We ran r2SCAN meta-GGA on the 12 In atoms in amorphous indium-gallium oxide (1:5 In:Ga) (no defects, quench #4) (remark: not checked against measurements; a learned potential made the glass) and found that its mean In 1s core-level binding-energy shift in the initial-state approximation for the 4 sites bonded to 5 O, with respect to the mean of all In sites is 0.36 eV and its mean In 1s core-level binding-energy shift in the initial-state approximation for the 8 sites bonded to 6 O, with respect to the mean of all In sites is -0.18 eV.